r²SCAN+rVV10 run on isolated slab with 5 metal-atom layers built from bulk P42/nmc Hf₀.₅Zr₀.₅O₂ in the (110) orientation, indexed on a 3.6 × 3.6 × 5.2 Å cell, Hf and Zr in alternate planes, bare (remark: not checked against measurements; the film left that phase as it relaxed, and what it became depends on the search) finished: average M–O_2c bond length at the lower-vacuum-level surface = 2.03 Å, average Bader charge Q_B of oxygen with 2 neighbouring cations at the face where the vacuum level is lower = -1.27 e, average M–O_3c bond length at the lower-vacuum-level surface = 2.06 Å, average Bader charge Q_B of oxygen with 3 neighbouring cations at the face where the vacuum level is lower = -1.28 e, average M–O_4c bond length at the lower-vacuum-level surface = 2.24 Å, average Bader charge Q_B of oxygen with 4 neighbouring cations at the face where the vacuum level is lower = -1.37 e
r²SCAN+rVV10 run on a free-standing (011) film of 8 cation layers cut from polar orthorhombic (Pca21) HfO2, polar axis c, with 1 × (OH⁻ added on the positive face and H⁺ added on the negative face) per 37 Å² cell (remark: not checked against measurements) finished: average bond length d_avg of O coordinated to 2 metal atoms at the surface with negative polarization charge = 2.05 Å, average Bader charge of O bonded to 2 cations at the negative polar face = -1.31 e, average bond length d_avg of O coordinated to 3 metal atoms at the surface with negative polarization charge = 2.11 Å, average Bader charge of O bonded to 3 cations at the negative polar face = -1.31 e, mean length of the bonds from OH to its 2 coordinating metal ions at the negative polar termination = 2.19 Å, average Bader charge of OH coordinated to 2 cations on the negatively polarized surface = -0.71 e
r²SCAN+rVV10 run on a free-standing (100) film of 3 cation layers cut from monoclinic (P21/c) ZrO2, bare (remark: not checked against measurements) finished: mean bond length of oxygen with 2 cation neighbours on the face of higher vacuum level E_vac = 1.98 Å, mean net atomic charge from Bader analysis for oxygen bonded to 2 cations at the surface with the higher vacuum energy level = -1.21 e, mean bond length of oxygen with 4 cation neighbours on the face of higher vacuum level E_vac = 2.27 Å, mean net atomic charge from Bader analysis for oxygen bonded to 4 cations at the surface with the higher vacuum energy level = -1.38 e
r²SCAN+rVV10 run on a free-standing (100) film of 2 cation layers cut from brookite (Pbca) TiO2, indexed on a 9.2 × 5.4 × 5.1 Å cell, bare (remark: not checked against measurements; the film left that phase as it relaxed, and what it became depends on the search) finished: average bond length d_avg of surface O coordinated to 2 metal atoms = 1.81 Å, average q_Bader of surface O bound to 2 cations = -1.05 e, average bond length d_avg of surface O coordinated to 3 metal atoms = 1.98 Å, average q_Bader of surface O bound to 3 cations = -1.19 e
r²SCAN+rVV10 run on freestanding (112̄0)-oriented α-Al₂O₃ (corundum structure, R3̄c) film 10 cation layers thick, indexed on a 4.8 × 4.8 × 13.0 Å cell, bare (remark: not checked against measurements) finished: average bond length d_avg of surface O coordinated to 2 metal atoms = 1.72 Å, average q_Bader of surface O bound to 2 cations = -1.62 e, average bond length d_avg of surface O coordinated to 3 metal atoms = 1.84 Å, average q_Bader of surface O bound to 3 cations = -1.65 e, average bond length d_avg of surface O coordinated to 4 metal atoms = 1.96 Å, average q_Bader of surface O bound to 4 cations = -1.68 e